Within CCSD(T)//PBE0-D3(BJ), the gas-phase reaction Cu(nacnac)(C2H4) → Cu(nacnac) + C2H4 (nacnac: N,N'-dimethyl-2,4-pentanediiminato) is found to have a bond dissociation enthalpy at 298 K of 137.4 kJ/mol.
the aqueous-phase hydrolysis of the Ga-P linkage by H$_3$O⁺ in the Ga(OH)$_2$(H$_2$O)-PH$_2$ cluster representing GaP (extra explicit H2O: 3, etchant: 1 mol/L, reaction type: hydrolysis) was studied in DLPNO-CCSD(T)/CBS//B3LYP-D4 plus ωB97M-V/SMD solvation (remark: this method missed its lab check; the change with temperature is unreliable; the metal has fewer neighbors than in many solids, so may react far more easily than its film; the metal may hold too few waters; ωB97M-V's barriers on metals are below measured ones), where its log10 of the Eyring rate constant per bond (s⁻¹) at 80 °C and 1 M etchant equals 2.6 and its log10 of the Eyring rate constant per bond (s⁻¹) at 160 °C and 1 M etchant equals 2.5.
Within hybrid DFT (HSE06), La on Al's site in alpha-Al2O3 in R-3c (charge +2, spin 1, about C1 symmetry, nucleus: La with 10 O at 2.13 to 3.02 Å, part of the defect, 4.14 Å from the atom with the most spin) (remark: the isotropic part lacks core polarization) is found to have an A$_{iso}$(¹³⁹La) of 70.6 MHz and an anisotropic ¹³⁹La hyperfine coupling constant b (A∥ = a + 2b) of 21.6 MHz.
In–N bond cleavage in In(OH)F(H$_2$O)-NHIn(OH)$_2$(H$_2$O) (a cluster model of InN) by HF in aqueous solution (explicit solvation by 3 further H2O, 1 mol dm⁻³ etchant, mechanism in which the metal first coordinates the new ligand) was studied in ωB97M-V/C-PCM//B3LYP-D4 (remark: this method missed its lab check; includes the metal's uptake of water; the metal may hold too few waters; forms with a further bridge, which can be much lower, were left out), where its Gibbs free energy of the reactant complex relative to the separated reactants at 25 °C equals -73.9 kJ/mol, its free energy of TS1 (forming In-F, breaking In-O) relative to isolated reactants at 25 °C equals -41.9 kJ/mol, its ΔG of the intermediate vs. separated reactants (bond intact, new ligand other than H2O on the metal, 25 °C) equals -84.3 kJ/mol, its free energy of the second transition state (In–N bond breaking and hydrogen transfer) with respect to the isolated reactants at 25 °C equals -28.4 kJ/mol and its G$_{rel}$ of the product complex (25 °C, reference: infinitely separated reactants) equals -89.7 kJ/mol.
Within rev-vdW-DF2, Hf(MeCp)(NH3) adsorbed on Hf/N-terminated HfN(100) (remark: the program warned about an electronic state) is found to have a minimum adsorbate–surface Hf–N distance of 2.16 angstrom, a shortest bond from adsorbate Hf to surface Hf of 3.15 angstrom, a minimum adsorbate–surface C–Hf distance of 2.66 angstrom, a minimum adsorbate–surface H–Hf distance of 2.31 angstrom, a longest intra-adsorbate Hf-C bond length of 2.56 angstrom and a longest carbon-carbon bond length in the adsorbate of 1.50 angstrom.
H2 adsorbed on α-quartz SiO2(0001) with 9.7 geminal silanols per nm² (coverage 0.70 per nm², intact) was studied in r2SCAN+rVV10, where its shortest nonbonded H···Si distance between adsorbate H and surface Si equals 3.28 angstrom and its maximum adsorption-induced H–H bond length change equals 0.003 angstrom.
the aqueous cleavage of the In-O bond of In(OH)2(H2O)-OZn(OH)(H2O)2 (a cluster model of an oxide of In, Ga, Zn or Sn, such as IGZO or ITO) by HF2⁻ (explicit solvation by 3 further H2O, 1 mol dm⁻³ etchant, mechanism in which the metal first coordinates the new ligand) was studied in B3LYP-D4/C-PCM (remark: this method missed its lab check; the metal has fewer neighbors than in many solids, so may react far more easily than its film; the metal may hold too few waters; ωB97M-V's barriers on metals are below measured ones; forms with a further bridge, which can be much lower, were left out), where its Gibbs free energy rise ΔG (25 °C, between the two barrier-defining points of ωB97M-V) equals 25.4 kJ/mol.
Hexafluoroacetylacetone (enol) adsorbed on clean (110) facet of W (surface cell area 1.13 nm²) was studied in optB88-vdW//r2SCAN+rVV10 (remark: not checked against measurements), where its energy of molecular adsorption, with negative values meaning bound equals -3.19 eV.
the gas-phase dissociative ionization e⁻ + InEtCl2 → InCl2 + C2H5⁺ + 2 e⁻ was studied in CCSD(T)//ωB97X-D3(BJ) (remark: not checked against measurements), where its thermodynamic energy threshold E$_{thr}$ at 0 K equals 10.63 eV.
An O atom (of a hydroxyl; neighbours Ga at 1.96 Å (which has 5 O), Ga at 2.02 Å (5 O), Ga at 2.30 Å (5 O); H at 0.974 Å; 0.97 Å from the defect) at interstitial H (charge -1; as a hydroxyl; nearest metals Ga at 2.5 Å, Ga at 2.6 Å, Ga at 2.6 Å, Ga at 2.7 Å and Ga at 2.8 Å) in gallium zinc oxide (amorphous, 5 Ga per 1 Zn) was studied in HSE06 ΔSCF on r2SCAN geometries (remark: a learned potential made the glass; metals trap two of the electrons, and in HSE06 such forms are almost never as stable as charge +1; without the cell's charged background, about 0.2 eV higher per unit of positive charge), where its core-electron binding energy shift ΔCEBE of O 1s from the O mean in the defect-free film equals 1.72 eV.
The intrinsic SF on (111) in ZnSe in F$\bar{4}$3m (biaxially stretched by 2% in the plane) was studied in HSE06 on r2SCAN geometries (remark: not checked against measurements), where its planar fault energy equals 16.6 mJ/m².
surface decomposition of SiCl$_2$I$_2$* to SiClI$_2$* + Cl* on the Si termination of CoSi$_2$(111) was studied in RPBE//rev-vdW-DF2 (remark: not checked against measurements), where its reaction energy with each species adsorbed separately equals -0.49 eV.
An O atom (bonded to C, and to Zn of the surface) of intact adsorbed Mo(CO)6 on bare amorphous InGaZnO4 (coverage 0.86 per nm²) was studied in r2SCAN on r2SCAN+rVV10 geometries (remark: one small patch, and a learned potential made the glass), where its ground-state partial charge on O from Bader analysis equals -1.20 e, its atoms-in-molecules (AIM) charge on O with the core vacancy present and its charge counted equals -0.74 e and its adsorbate Bader electron gain in the core-hole state (overstates charge transfer) equals 0.09.
Within CCSD(T)//PBE0-D3(BJ), the gas-phase reaction ZrBr4 → ZrBr3 + Br (remark: not checked against measurements) is found to have an enthalpy of reaction at 298 K of 406.3 kJ/mol.
An In atom (bonded to 6 O at 2.09 to 2.44 Å) in a-InGaZnO (In:Ga:Zn = 5:1:6) (defect-free, melt-quenched sample 2) was studied in r2SCAN with semicore states (remark: such values missed their lab check, which had only other elements; a learned potential made the glass; the sign means little, as η is near 1), where its indium-115 quadrupolar coupling C_Q equals 242 MHz.
Within HISS, a Sb–vacancy defect pair ($\mathrm{Sb_{Si}}$–$\mathrm{V_{Ge}}$) in zinc-blende SiGe (chemically ordered alloy, total spin moment of 1 μ_B in the 0 charge state and 0 μ_B in the -1 charge state) (remark: the same atoms are lower as another defect; may be a broken-symmetry spin state; it has rearranged away from the named sites; a lower electronic state was found; such values missed their lab check) is found to have a vertical absorption energy for exciting an electron from the defect at charge -1 to the conduction band of 0.89 eV, a vertical emission energy for radiative capture of a hole by the defect in charge state -1 of 0.46 eV and a vertical valence-band-to-defect transition energy, initial charge 0 of 1.31 eV.